Computed values

At the r²SCAN with HSE06 band edges level, the Ca(Ce) defect in cubic cerium dioxide shows a zero phonon line (electron capture at charge +1) of 2.54 eV, a relaxation energy (electron capture at charge +1) of 0.75 eV, a mean phonon energy (electron capture at charge +1) of 86 meV, a lower bound on the Huang Rhys factor (electron capture at charge +1) of 8.7, a classical barrier to nonradiative capture (electron capture at charge +1) of 1.06 eV and an emission width at 300 K (electron capture at charge +1) of 0.62 eV.

According to HSE, a Si dangling bond with C, C, N back bonds plus an extra F, near the interface of nitrided SiO2 and 4H-SiC(11-20) (depth 0.7 Å in 4H-SiC, interface 2) (remark: one site in one model; the site was built around H, so may be tight; a lower structure may be missing; not checked against measurements) has a passivation reaction energy (negative if exothermic) exchanging atoms with F2 molecules (Fermi level at mid-gap of 4H-SiC) of -5.69 eV and a passivation reaction energy (negative if exothermic) from HF, releasing 1/2 H2 (Fermi level at mid-gap of 4H-SiC) of -2.79 eV.